Q: What does HSE06 hybrid DFT give for the Sc–N complex (Sc_Hf–N_O) in baddeleyite-type HfO2 (charge -1, spin 1/2, on the O site with 4 Hf at a mean 2.20 Å, about C1 symmetry, nucleus: Sc with 6 O at 2.02 to 2.24 Å and 1 N at 2.53 Å, part of the defect, 2.53 Å from the atom with the most spin) (remark: transition-metal guests' couplings missed their lab check; this charge is never the stable one)?
A: The ⁴⁵Sc hyperfine tensor eigenvalue closest to zero is -4.06 MHz, the intermediate-magnitude principal value of the ⁴⁵Sc hyperfine tensor is -4.38 MHz, the eigenvalue of the hyperfine matrix A(⁴⁵Sc) with the largest absolute value is 15.1 MHz and the core spin-polarisation part of the isotropic HFCC of scandium-45 is -2.35 MHz.

Task: estimate the HSE06 hybrid DFT result for the vacancy–Sc complex (V_Al–Sc_Al) in AlN (charge -1, spin 1, about Cs symmetry, nucleus: Sc with 5 N at 1.96 to 2.73 Å, part of the defect, 4.32 Å from the atom with the most spin) (remark: transition-metal guests' couplings missed their lab check).
Answer: ⁴⁵Sc hyperfine tensor eigenvalue closest to zero -0.45 MHz, intermediate-magnitude principal value of the ⁴⁵Sc hyperfine tensor -1.82 MHz, eigenvalue of the hyperfine matrix A(⁴⁵Sc) with the largest absolute value -2.62 MHz and core spin-polarisation part of the isotropic HFCC of scandium-45 -0.21 MHz